Within r²SCAN+rVV10, the 6-cation-layer unsupported (101) slab of polar Pmn2_1 HfO2 (indexed on a 3.4 × 5.1 × 3.8 Å cell, bare, faces named by its polarization as cut) (remark: not checked against measurements; the film left that phase as it relaxed, and what it became depends on the search) is found to have a mean bond length of O bound to 2 cations (at the polarization's negative face) of 2.02 Å, a mean Bader charge of O bound to 2 cations (at the polarization's negative face) of -1.27 e, a mean bond length of O bound to 3 cations (at the polarization's negative face) of 2.05 Å, a mean Bader charge of O bound to 3 cations (at the polarization's negative face) of -1.28 e, a mean bond length of O bound to 4 cations (at the polarization's negative face) of 2.23 Å and a mean Bader charge of O bound to 4 cations (at the polarization's negative face) of -1.36 e.
Within r²SCAN+rVV10, a freestanding ZrO2 membrane with (111) faces and 8 cation layers, derived from the polar oIII polymorph (Pca2_1) (polar axis c, in-plane lattice relaxed, with areas as cut, bare) (remark: not checked against measurements) is found to have a mean bond length of O bound to 2 cations (at the polarization's positive face) of 2.01 Å, a mean Bader charge of O bound to 2 cations (at the polarization's positive face) of -1.27 e, a mean bond length of O bound to 3 cations (at the polarization's positive face) of 2.17 Å, a mean Bader charge of O bound to 3 cations (at the polarization's positive face) of -1.34 e, a mean bond length of O bound to 4 cations (at the polarization's positive face) of 2.22 Å and a mean Bader charge of O bound to 4 cations (at the polarization's positive face) of -1.36 e.
a freestanding Hf0.5Zr0.5O2 membrane with (101) faces and 8 cation layers, derived from the polar oIII polymorph (Pca2_1) (polar axis c, Hf and Zr in alternate planes, with 3 H2O taken up on each face and 1 × (H⁺ taken off on the positive face and H⁺ added on the negative face) per 37 Å² cell) was studied in r²SCAN+rVV10 (remark: not checked against measurements), where its mean bond length of O bound to 2 cations (at the polarization's positive face) equals 2.01 Å, its mean Bader charge of O bound to 2 cations (at the polarization's positive face) equals -1.28 e, its mean bond length of O bound to 3 cations (at the polarization's positive face) equals 2.11 Å, its mean Bader charge of O bound to 3 cations (at the polarization's positive face) equals -1.32 e, its mean bond length of OH bound to 1 cation (at the polarization's positive face) equals 2.11 Å and its mean Bader charge of OH bound to 1 cation (at the polarization's positive face) equals -0.70 e.
an isolated TiO2(100) slab of 8 cation layers cleaved from bulk anatase (I41/amd) (2×1 cell, with 2 H2O taken up on each face per 72 Å² cell) was studied in r²SCAN+rVV10 (remark: not checked against measurements), where its mean bond length of O bound to 2 cations (at the surface) equals 1.84 Å, its mean Bader charge of O bound to 2 cations (at the surface) equals -1.06 e, its mean bond length of O bound to 3 cations (at the surface) equals 1.97 Å, its mean Bader charge of O bound to 3 cations (at the surface) equals -1.22 e, its mean bond length of OH bound to 1 cation (at the surface) equals 1.83 Å and its mean Bader charge of OH bound to 1 cation (at the surface) equals -0.54 e.
Within r²SCAN+rVV10, a free-standing (001) film of 4 cation layers cut from α-PbO2-type (Pbcn) SnO2 (indexed on a 4.7 × 5.7 × 5.2 Å cell, bare) (remark: not checked against measurements; it may have no barrier to the lower form; only metastable) is found to have a mean bond length of O bound to 2 cations (at the face with the lower vacuum level) of 1.99 Å, a mean Bader charge of O bound to 2 cations (at the face with the lower vacuum level) of -1.20 e, a mean bond length of O bound to 3 cations (at the face with the lower vacuum level) of 2.13 Å and a mean Bader charge of O bound to 3 cations (at the face with the lower vacuum level) of -1.27 e.
a free-standing (01-12) film of 3 cation layers cut from α (corundum, R-3c) Ga2O3 (indexed on a 5.0 × 5.0 × 13.4 Å cell, bare) was studied in r²SCAN+rVV10 (remark: not checked against measurements), where its mean bond length of O bound to 2 cations (at the face with the higher vacuum level) equals 1.80 Å, its mean Bader charge of O bound to 2 cations (at the face with the higher vacuum level) equals -1.16 e, its mean bond length of O bound to 3 cations (at the face with the higher vacuum level) equals 1.91 Å and its mean Bader charge of O bound to 3 cations (at the face with the higher vacuum level) equals -1.26 e.
an unsupported (11-20) slab of corundum-type α-Al2O3 (space group R-3c) containing 4 cation layers (indexed on a 4.8 × 4.8 × 13.0 Å cell, bare) was studied in r²SCAN+rVV10 (remark: not checked against measurements), where its mean bond length of O bound to 2 cations (at the surface) equals 1.72 Å, its mean Bader charge of O bound to 2 cations (at the surface) equals -1.62 e, its mean bond length of O bound to 3 cations (at the surface) equals 1.84 Å, its mean Bader charge of O bound to 3 cations (at the surface) equals -1.65 e, its mean bond length of O bound to 4 cations (at the surface) equals 1.96 Å and its mean Bader charge of O bound to 4 cations (at the surface) equals -1.68 e.